Computed values

[r2SCAN+rVV10] H₂O₃V [C2/c]: formation energy = -1.87 eV per atom
[r2SCAN+U] FeO₂ [C2]: formation energy = -1.11 eV per atom
[PBE] Li₂PdTl [F4̄3m]: formation energy = -0.37 eV per atom
[r2SCAN+rVV10] Co₂PtS₃ [P6₃/mcm]: formation energy = -0.24 eV per atom
[r2SCAN] BaIn₂Te₄ [Cccm]: formation energy = -0.98 eV per atom
[r2SCAN+rVV10] CrK₂Mn₂S₄ [Ibam]: formation energy = -1.20 eV per atom
[r2SCAN+rVV10] As₂BaTh [P6₃/mmc]: formation energy = -1.58 eV per atom
[r2SCAN] Na3Be3SiAs2 [P-6m2]: formation energy = -0.26 eV per atom
[r2SCAN] Li₇Tl₃Zr₂ [I4/mmm]: formation energy = -0.12 eV per atom
[r2SCAN] Al₂MgO₄ [P2/c]: formation energy = -3.18 eV per atom; vs experiment: Al2MgO4 (spinel, Fd-3m): formation enthalpy = -552.8 kcal/mol (298 K)
[r2SCAN] RbCuF3 [I4/mcm]: formation energy = -2.38 eV per atom
[vdW-DF3-opt2] AsGeSbTe [R3m]: formation energy = -0.03 eV per atom
[r2SCAN] cubic Cs₃Sb [Fm3̄m]: formation energy = -0.53 eV per atom
[PBEsol] Au₇Na₁₁Pt₂ [Cm]: formation energy = -0.23 eV per atom
[r2SCAN] SrAuP [P63/mmc]: formation energy = -1.05 eV per atom
[PBE] Dy₂HgPd [Fm3̄m]: formation energy = -0.66 eV per atom
[r2SCAN+D4] CuBr-IV [P4/nmm]: formation energy = -0.30 eV per atom; vs experiment: CuBr (F-43m): formation enthalpy = -104.6 kJ/mol (298 K)
[r2SCAN] CaCoSi [P4/nmm], spin polarization neglected: formation energy = -0.48 eV per atom
[r2SCAN] O₄Rb₄Sn [P1̄]: formation energy = -1.62 eV per atom
[r2SCAN] B₄Mn₂Ta [Immm]: formation energy = -0.60 eV per atom
[r2SCAN+U] MnO₂Sr [C2/m]: formation energy = -2.53 eV per atom
[PBE] Pu2Tc3Ru3B4 [P6/mmm]: formation energy = -0.30 eV per atom
[r2SCAN+U] Ac₂MnNiO₆ [C2/m]: formation energy = -2.84 eV per atom
[r2SCAN] FeIr [P4/mmm], spin polarization neglected: formation energy = 0.30 eV per atom